Computed values

- aqueous conversion of [Ce(C10H12N2O8)(H2O)2]⁻ (distorted dodecahedral, doublet, ligand bound by 2 amine N and 4 carboxyl O) to [Ce(C10H12N2O8)(H2O)]⁻ (pentagonal bipyramidal, doublet, ligand bound by 2 amine N and 4 carboxyl O), balanced by liquid water; ligand, in any protonation state: ethylenediaminetetraacetate: ωB97M-V/SMD//B3LYP-D4 with no outer waters (remark: not checked against measurements) ΔG° at 25 °C 2.9 kJ mol⁻¹
- the aqueous conversion of [Cu(NH2OH)2(H2O)4]²⁺ (octahedral, doublet, ligand bound by 1 O on N and 1 amine N, protonated at O on N and amine N) to [Cu(NH2OH)2(H2O)3]²⁺ (square pyramidal, doublet, ligand bound by 2 amine N, protonated at O on N ×2), balanced by liquid water; ligand, in any protonation state: hydroxylamine: ωB97M-V/SMD//B3LYP-D4 with no outer waters (remark: not checked against measurements) ΔG° at 25 °C 4.8 kJ mol⁻¹
- aqueous conversion of [Cu(C3H6NO3)(H2O)2] (distorted seesaw, singlet, ligand bound by 1 alcohol OH and 1 amine N, protonated at coordinated alcohol O) to [Cu(C3H6NO3)(H2O)] (T-shaped, singlet, ligand bound by 1 amine N and 1 carboxyl O, protonated at alcohol O), balanced by liquid water; ligand, in any protonation state: L-serinate: PBE0-D3(BJ)/SMD//B3LYP-D4 with no outer waters (remark: not checked against measurements; a structure keeps a stray imaginary mode) ΔG° at 25 °C -9.8 kJ mol⁻¹
- aqueous conversion of [Fe(CN)4(H2O)2]⁻ (octahedral, doublet, ligand bound by 4 C) to [Fe(CN)4(H2O)2]⁻ (octahedral, sextet, ligand bound by 4 C), ligand, in any protonation state: cyanide: PBE0-D3(BJ)/SMD//B3LYP-D4 with no outer waters (remark: not checked against measurements) ΔG° at 25 °C 46.5 kJ mol⁻¹
- aqueous conversion of [Cu(C3H2O4)(OH)(H2O)2]⁻ (square pyramidal, doublet, ligand bound by 2 carboxyl O) to [Cu(C3H2O4)(OH)(H2O)3]⁻ (square pyramidal, doublet, ligand bound by 1 carboxyl O), balanced by liquid water; ligand, in any protonation state: malonate: LC-ωPBE-D3(BJ)/SMD//B3LYP-D4 with no outer waters (remark: not checked against measurements) ΔG° at 25 °C 33.0 kJ mol⁻¹
- aqueous conversion of [SiO(C2H5O2)(OH)2]⁻ (tetrahedral, singlet, ligand bound by 1 alcohol O, protonated at alcohol O) to [Si(C2H5O2)(OH)4]⁻ (trigonal bipyramidal, singlet, ligand bound by 1 alcohol O, protonated at alcohol O), balanced by liquid water; ligand, in any protonation state: ethylene glycol: PBE0-D3(BJ)/SMD//B3LYP-D4 with no outer waters (remark: not checked against measurements) ΔG° at 25 °C 25.9 kJ mol⁻¹
- the aqueous conversion of [In(HPO4)(H2O)5]⁺ (octahedral, singlet, ligand bound by 1 phosphoryl O, protonated at phosphoryl O) to [In(HPO4)(H2O)4]⁺ (octahedral, singlet, ligand bound by 2 phosphoryl O, protonated at phosphoryl O), balanced by liquid water; ligand, in any protonation state: phosphate: LC-ωPBE-D3(BJ)/SMD//B3LYP-D4 with no outer waters (remark: not checked against measurements) ΔG° at 25 °C 11.6 kJ mol⁻¹
- the aqueous conversion of [CuF(H2O)5]⁺ (octahedral, doublet) to [CuF(H2O)4]⁺ (square pyramidal, doublet), balanced by liquid water: PBE0-D3(BJ)/SMD//B3LYP-D4 with no outer waters (remark: not checked against measurements) ΔG° at 25 °C -1.1 kJ mol⁻¹
- aqueous conversion of [BOF(OH)2]²⁻ (tetrahedral, singlet) to [BO2F]²⁻ (trigonal planar, singlet), water gained or lost referenced to the liquid: LC-ωPBE-D3(BJ)/SMD//B3LYP-D4 with no outer waters (remark: not checked against measurements) ΔG° at 25 °C 2.1 kJ mol⁻¹
- the aqueous conversion of [Si(C2H3O2)(OH)4]⁻ (trigonal bipyramidal, singlet, ligand bound by 1 carboxyl O) to [SiO(C2H3O2)(OH)2]⁻ (tetrahedral, singlet, ligand bound by 1 carboxyl O), balanced by liquid water; ligand, in any protonation state: acetate: r2SCAN-D4/SMD//B3LYP-D4 with no outer waters (remark: not checked against measurements) ΔG° at 25 °C 17.0 kJ mol⁻¹
- aqueous conversion of [WOF3(H2O)2] (distorted octahedral, doublet) to [WOF3(H2O)] (square pyramidal, doublet), water gained or lost referenced to the liquid: r2SCAN-D4/SMD//B3LYP-D4 with no outer waters (remark: not checked against measurements) ΔG° at 25 °C 18.8 kJ mol⁻¹
- aqueous conversion of [Ni(C7H5O2)(H2O)5]⁺ (octahedral, triplet, ligand bound by 1 carboxyl O) to [Ni(C7H5O2)(H2O)4]⁺ (octahedral, triplet, ligand bound by 2 carboxyl O), balanced by liquid water; ligand, in any protonation state: benzoate: ωB97M-V/SMD//B3LYP-D4 with no outer waters (remark: not checked against measurements) ΔG° at 25 °C 4.7 kJ mol⁻¹
- the aqueous conversion of [HfF2(OH)3(H2O)]⁻ (octahedral, singlet) to [HfF2(OH)3]⁻ (trigonal bipyramidal, singlet), balanced by liquid water: r2SCAN-D4/SMD//B3LYP-D4 with no outer waters (remark: not checked against measurements) ΔG° at 25 °C 9.3 kJ mol⁻¹
- aqueous conversion of [Ga(CH3N5)2(OH)2(H2O)2]⁺ (octahedral, singlet, ligand bound by 2 ring N, protonated at ring N ×2) to [Ga(CH3N5)2(OH)2]⁺ (tetrahedral, singlet, ligand bound by 2 ring N, protonated at ring N ×2), balanced by liquid water; ligand, in any protonation state: 5-aminotetrazolate: LC-ωPBE-D3(BJ)/SMD//B3LYP-D4 with no outer waters (remark: not checked against measurements) ΔG° at 25 °C -18.8 kJ mol⁻¹
- the aqueous conversion of [Sn(C2O4)(OH)2(H2O)2] (octahedral, singlet, ligand bound by 2 carboxyl O) to [Sn(C2O4)(OH)2(H2O)3] (pentagonal bipyramidal, singlet, ligand bound by 2 carboxyl O), balanced by liquid water; ligand, in any protonation state: oxalate: PBE0-D3(BJ)/SMD//B3LYP-D4 with no outer waters (remark: not checked against measurements) ΔG° at 25 °C 20.9 kJ mol⁻¹
- the aqueous conversion of [ZrCl(OH)3(H2O)2] (distorted octahedral, singlet) to [ZrCl(OH)3(H2O)3] (capped octahedral, singlet), balanced by liquid water: LC-ωPBE-D3(BJ)/SMD//B3LYP-D4 with no outer waters (remark: not checked against measurements) ΔG° at 25 °C 35.6 kJ mol⁻¹
- aqueous conversion of [Zn(C2H7NO)2(H2O)2]²⁺ (octahedral, singlet, ligand bound by 2 alcohol OH and 2 amine N, protonated at coordinated alcohol O ×2) to [Zn(C2H7NO)2(H2O)3]²⁺ (octahedral, singlet, ligand bound by 1 alcohol OH and 2 amine N, protonated at alcohol O and coordinated alcohol O), balanced by liquid water; ligand, in any protonation state: ethanolamine: ωB97M-V/SMD//B3LYP-D4 with no outer waters (remark: not checked against measurements) ΔG° at 25 °C 17.3 kJ mol⁻¹
- the aqueous conversion of [In(C3H3NS)(H2O)5]³⁺ (octahedral, singlet, ligand bound by 1 ring N) to [In(C3H3NS)(H2O)6]³⁺ (pentagonal bipyramidal, singlet, ligand bound by 1 ring N), balanced by liquid water; ligand, in any protonation state: thiazole: ωB97M-V/SMD//B3LYP-D4 with 12 explicit outer waters and a learned potential's vibrations (remark: not checked against measurements; unsure by about 10 kJ/mol) ΔG° at 25 °C 25.0 kJ mol⁻¹
- aqueous conversion of [Ta(C6H5O)(OH)4(H2O)] (octahedral, singlet, ligand bound by 1 phenolic O) to [Ta(C6H5O)(OH)4] (trigonal bipyramidal, singlet, ligand bound by 1 phenolic O), balanced by liquid water; ligand, in any protonation state: phenolate: ωB97M-V/SMD//B3LYP-D4 with no outer waters (remark: not checked against measurements) ΔG° at 25 °C 19.0 kJ mol⁻¹
- aqueous conversion of [Ga(SO3)(H2O)5]⁺ (octahedral, singlet, ligand bound by 1 O) to [Ga(SO3)(H2O)4]⁺ (octahedral, singlet, ligand bound by 2 O), balanced by liquid water; ligand, in any protonation state: sulfite: LC-ωPBE-D3(BJ)/SMD//B3LYP-D4 with no outer waters (remark: not checked against measurements) ΔG° at 25 °C 4.2 kJ mol⁻¹
- octahedral-to-trigonal-bipyramidal conversion of singlet [SnCl₅(H₂O)]⁻ into singlet [SnCl₅]⁻ in water, water gained or lost referenced to the liquid: PBE0-D3(BJ)/SMD//B3LYP-D4 with no outer waters (remark: not checked against measurements) ΔG° at 25 °C 12.9 kJ mol⁻¹
- aqueous conversion of [VO2(C3H4O4)(H2O)3]⁺ (distorted octahedral, singlet, ligand bound by 1 carboxyl O, protonated at carboxyl O ×2) to [VO(C3H4O4)(OH)2(H2O)2]⁺ (octahedral, singlet, ligand bound by 1 carboxyl O, protonated at carboxyl O ×2), balanced by liquid water; ligand, in any protonation state: malonate: r2SCAN-D4/SMD//B3LYP-D4 with no outer waters (remark: not checked against measurements) ΔG° at 25 °C -1.1 kJ mol⁻¹
- the aqueous conversion of [NbO(C2H6O7P2)(OH)(H2O)2] (distorted octahedral, singlet, ligand bound by 2 phosphoryl O, protonated at alcohol O and phosphoryl O ×2) to [Nb(C2H6O7P2)(OH)3(H2O)] (octahedral, singlet, ligand bound by 2 phosphoryl O, protonated at alcohol O and phosphoryl O ×2), balanced by liquid water; ligand, in any protonation state: 1-hydroxyethane-1,1-diphosphonate: r2SCAN-D4/SMD//B3LYP-D4 with no outer waters (remark: not checked against measurements) ΔG° at 25 °C 3.8 kJ mol⁻¹
- the aqueous conversion of [Ga(C2H6O2)(H2O)4]³⁺ (octahedral, singlet, ligand bound by 2 alcohol OH, protonated at coordinated alcohol O ×2) to [Ga(C2H6O2)(H2O)5]³⁺ (octahedral, singlet, ligand bound by 1 alcohol OH, protonated at alcohol O and coordinated alcohol O), balanced by liquid water; ligand, in any protonation state: ethylene glycol: ωB97M-V/SMD//B3LYP-D4 with no outer waters (remark: not checked against measurements) ΔG° at 25 °C -6.5 kJ mol⁻¹